DFT results

IrCu, (110) film, about 8 Å thick ({110} on the underlying tetragonal axes), with Ru for the outermost Cu by r2SCAN meta-GGA → calculated band gap 0.00 eV
K2CN2(100) surface (space group C2/m, monoclinic), 10.9 Å thick film by HSE06 hybrid DFT → calculated band gap 2.85 eV
CaSnP2O8 (space group C2/m) by AK13 → calculated band gap 4.71 eV
CuBaTeO6(11-20) surface (space group P312, trigonal), 7.7 Å thick film by PBEsol+DMFT → calculated band gap 0.00 eV
Pt2Co (space group I4/mmm, tetragonal) by r2SCAN meta-GGA → calculated band gap 0.00 eV
YAlSi (space group I41md), (110) surface, 5.7 Å film by HSE06 hybrid DFT → calculated band gap 0.00 eV
Co3FeY2(10-10) surface (space group P6_3/mmc, hexagonal), 4.4 Å thick film by HSE06 hybrid DFT → calculated band gap 0.00 eV
CsCNSe (space group Pnma, orthorhombic) by DFT (PBEsol) → calculated band gap 3.72 eV